Calculated properties

| formula | symmetry | system | theory | remark | result |
|---|---|---|---|---|---|
| scandium(III) selenite | P63/m | T = 300 K | r2SCAN | - | lattice thermal conductivity 1.7 W/(m K); isotopically pure lattice thermal conductivity 1.7 W/(m K); lattice thermal conductivity in 100 nm grains 1.4 W/(m K); lattice thermal diffusivity 0.85 mm²/s; heat capacity weighted anharmonic linewidth percent of frequency 3.2 |
| amorphous Ti0.9Er0.1O1.95 on Si | - | - | r2SCAN | a learned potential made the glass; this method failed its lab check | insulator density 3.850 g/cm³; insulator's optical permittivity 4.435 |
| Au2 Ba1 O16 S4 | C2/m | T = 600 K | r2SCAN | - | lattice thermal conductivity 1.1 W/(m K); isotopically pure lattice thermal conductivity 1.1 W/(m K); lattice thermal conductivity in 100 nm grains 1.0 W/(m K); lattice thermal diffusivity 0.51 mm²/s; heat capacity weighted anharmonic linewidth percent of frequency 3.7 |
| Cu2 Hg1 S2 Sn1 Te2 | Fmm2 | - | r²SCAN+rVV10 | - | rms displacement at 298 K (Cu, a) 0.142 Å; rms displacement at 298 K (Cu, b) 0.150 Å; rms displacement at 298 K (Cu, c) 0.152 Å; rms displacement at 298 K (Hg, a) 0.150 Å; rms displacement at 298 K (Hg, b) 0.202 Å; rms displacement at 298 K (Hg, c) 0.150 Å |
| Cu2 Ga1 Y5 | I4/mcm | - | r2SCAN | - | field gradient's asymmetry (Cu) 0.31; field gradient Vzz (Ga) -1.76 ×10²¹ V/m²; field gradient's asymmetry (Ga) 0.00 |
| ordered Bi2Se1.5S1.5 | Pmc21 | - | r²SCAN with spin–orbit coupling | The undoped crystal's own electrons and holes change the coefficient by 10 μV/K or more up to 10¹⁹ per cm³ at 900 K, and the second set's often at heavier doping and lower temperature too. Those values hang on the gap, and on giving electrons and holes the same relaxation time. r2SCAN usually makes a gap too narrow. HSE06 gives these bands a gap of 1.11 eV | undoped Seebeck coefficient (b, 600 K) -93 μV/K; undoped Seebeck coefficient (b, 900 K) -97 μV/K |
| dicobalt carbide | Pnnm | - | r²SCAN with spin–orbit coupling | - | orbital moments (spins along c, Co) 0.030 μB |
| ordered Ta0.5Nb0.5VO3 | R3 | - | r²SCAN+U | - | rms displacement at 298 K (O, c) 0.076 Å; rms displacement at 298 K (O, perpendicular to c) 0.075 Å |
| Au2 Sr1 Zn1 | R-3m | 197Au nuclear gamma resonance (NGR) spectrum | r2SCAN | - | quadrupole splitting (Au) 2.20 mm/s; field gradient Vzz (Au) 20.7 ×10²¹ V/m²; field gradient's asymmetry (Au) 0.00 |
| BaRuOF4 | Pbcm | - | r2SCAN | - | rms displacement at 298 K (O, a) 0.104 Å; rms displacement at 298 K (O, b) 0.104 Å; rms displacement at 298 K (O, c) 0.086 Å; rms displacement at 298 K (F, a) 0.127 Å; rms displacement at 298 K (F, b) 0.112 Å; rms displacement at 298 K (F, c) 0.121 Å |
| Ge1 Ni2 Pt1 | Cmcm | - | r2SCAN | - | field gradient's asymmetry (Ge) 0.39 |
| Ag2 Au1 Cu1 | I4/mmm | 197Au nuclear gamma resonance (NGR) spectrum | r2SCAN | - | quadrupole splitting (Au) 0.12 mm/s |
| La1 Sn1 | Cmcm | - | r2SCAN | - | nearest neighbours (Sn–Sn) 2.99 Å; nearest neighbours (La–Sn) 3.32 Å |
| non-crystalline Sb0.37S0.63 | - | - | r²SCAN+rVV10 | - | mean coordination 2.420; formation energy -0.195 eV/atom |
| As1 B1 Ba3 O3 | P63/mmc | electron transport | r²SCAN with spin–orbit coupling | - | highest power factor over relaxation time (900 K) 43 ×10¹⁰ W/(m K² s) |
| Au1 Pt1 Sr2 | Amm2 | 197Au nuclear gamma resonance (NGR) spectrum | r2SCAN | - | quadrupole splitting (Au) 1.98 mm/s; field gradient Vzz (Au) 17.6 ×10²¹ V/m²; field gradient's asymmetry (Au) 0.59 |
| Mn2 Pt9 Rh1 | P4/mmm | - | r²SCAN with spin–orbit coupling | - | orbital moments (spins along c, Mn) 0.032 μB; orbital moments (spins along c, Rh) 0.000 μB; orbital moments (spins along a, Mn) 0.042 μB; orbital moments (spins along a, Rh) 0.036 μB |
| β-K2Te2 | P63/mmc | - | r²SCAN with spin–orbit coupling | The undoped crystal's own electrons and holes change the coefficient by 10 μV/K or more up to 10¹⁹ per cm³ at 900 K, and the second set's often at heavier doping and lower temperature too. Those values hang on the gap, and on giving electrons and holes the same relaxation time. r2SCAN usually makes a gap too narrow. HSE06 gives these bands a gap of 1.19 eV | undoped Seebeck coefficient (c, 600 K) -299 μV/K; undoped Seebeck coefficient (c, 900 K) -235 μV/K |
| Ag1 In4 Mn1 S8 | R3m | - | r2SCAN | - | rms displacement along one axis at 0 K (Ag) 0.048 Å; rms displacement along one axis at 0 K (Mn) 0.048 Å; rms displacement along one axis at 0 K (In) 0.042 Å; rms displacement along one axis at 0 K (S) 0.053 Å |
| tin dithiocyanate | P-1 | - | r²SCAN+rVV10 | - | rms displacement along one axis at 0 K (Sn) 0.051 Å; rms displacement along one axis at 0 K (C) 0.070 Å; rms displacement along one axis at 0 K (N) 0.083 Å; rms displacement along one axis at 0 K (S) 0.069 Å |
| Cu4 Mn1 Pd1 | C2/m | - | r²SCAN with spin–orbit coupling | - | magnetic anisotropy constant 0.062 MJ/m³; magnetic anisotropy energy 0.030 meV per magnetic atom; magnetic anisotropy field 0.23 T; magnetic hardness parameter 0.40 |
| BiScTe3 | R3m | - | r²SCAN with spin–orbit coupling | The undoped crystal's own electrons and holes change the coefficient by 10 μV/K or more up to 10¹⁹ per cm³ at 300 K, up to 10¹⁹ at 600 K and up to 10²⁰ at 900 K, and the second set's often at heavier doping and lower temperature too. Those values hang on the gap, and on giving electrons and holes the same relaxation time. r2SCAN usually makes a gap too narrow. HSE06 gives these bands a gap of 0.02 eV | undoped Seebeck coefficient with scattering by density of states (900 K) 8 μV/K |
| Ba4 Pt1 Rh1 | C2/c | - | r²SCAN+rVV10 | - | volume 41.7 Å³ per atom |
| Mo2NiIr | Pmm2 | - | r2SCAN | - | elastic constant (C44) 139 GPa; elastic constant (C55) 89.5 GPa; elastic constant (C66) 131 GPa |
| ThCr2Si2-type TlCo2S2 | - | - | r²SCAN with spin–orbit coupling | - | magnetic anisotropy constant -0.34 MJ/m³; magnetic anisotropy energy -0.10 meV per magnetic atom |
| La3 Mn1 Ni8 | R3m | - | r²SCAN with spin–orbit coupling | - | orbital moments (spins along c, Mn) 0.008 μB; orbital moments (spins along a, Mn) 0.009 μB |
| Ge1 S4 Sc2 | Pnma | p-type transport | HSE06 with spin–orbit coupling | - | Seebeck coefficient at 300 K (doping 1e+21 per cm³) 26 μV/K |
| Ag1 C4 Mg3 O12 | C2 | - | r2SCAN | - | rms displacement along one axis at 0 K (Ag) 0.041 Å; rms displacement along one axis at 0 K (Mg) 0.051 Å; rms displacement along one axis at 0 K (C) 0.050 Å; rms displacement along one axis at 0 K (O) 0.059 Å |
| rhombohedral MgAl2Se4(0001)/rhombohedral Bi2Te2Se(0001) junction | - | - | r²SCAN+rVV10 with HSE06 band edges | this method missed its lab check | valence offset (film less substrate) 0.07 eV; conduction offset (film less substrate) 1.79 eV |
| LiNbO3-type lithium osmate | - | - | r²SCAN with spin–orbit coupling | - | magnetic anisotropy constant 8.48 MJ/m³; magnetic anisotropy energy 2.6 meV per magnetic atom |
| zinc blende beryllium polonide | F-43m | - | r2SCAN | - | powder d 4.30 pm/V; largest d with pump and harmonic polarised alike 5.88 pm/V; Miller ratio 0.011 pm/V |
| Mn2Ni9Ga | P4/mmm | - | r²SCAN with spin–orbit coupling | - | orbital moments (spins along c, Mn) 0.013 μB; orbital moments (spins along a, Mn) 0.013 μB |